Compound  Theory  Electrical sheet resistance [Ω/sq]  Surface concentration of electrically active dopant [10¹⁹ cm⁻³]
doped Si layer (d = 33 nm, N_P = 4×10²⁰ cm⁻³) on a substrate with N_B = 1×10¹⁸ cm⁻³ after t = 0.004 s at T = 1250 °C  Ours   (PBEsol)  145  34.8